Calculated properties

Q: What does DFT-r2SCAN give for Li incorporated on the Al sublattice paired with Si incorporated on the Al sublattice in wurtzite AlN (P6₃mc) (charge 0, C1 symmetry)?
A: The length of the shortest Si–N bond at the defect center is 1.713 Å, the average distance between the defect Li atom and 3 neighboring N atoms is 1.978 Å and the total spin moment m_spin is 1 μ_B.